Simulation summary

r2SCAN+U, at the ground state's structure gives LuO2H [R-3m, no. 166] an estimated EC − E_5d(Ce³⁺) of 0.41 eV.

r2SCAN+U, at the ground state's structure gives barium hexafluorosilicate (BaSiF6) [F-43m, no. 216] an estimated EC − E_5d(Ce³⁺) of 2.21 eV.

r2SCAN+U, at the ground state's structure gives Sr2LaGaO5 [Ima2, no. 46] an estimated EC − E_5d(Ce³⁺) of 0.63 eV.

PBEsol, at the ground state's structure predicts that Tl3GdI6 [C2, no. 5] has an estimated EC − E_5d(Ce³⁺) of 0.87 eV.

r2SCAN+U, at the ground state's structure gives orthorhombic lanthanum scandate an estimated EC − E_5d(Ce³⁺) of 0.01 eV.

r2SCAN+U, at the ground state's structure predicts that orthorhombic lanthanum lutetium oxide (site: Lu) has an estimated EC − E_5d(Ce³⁺) of 0.79 eV.

r2SCAN+U, at the ground state's structure predicts that Li3LuCl6 [C2, no. 5] has an estimated EC − E_5d(Ce³⁺) of 1.63 eV.

r2SCAN+U, at the ground state's structure gives La2SiO4Se [Pbcm, no. 57] an estimated EC − E_5d(Ce³⁺) of 0.63 eV.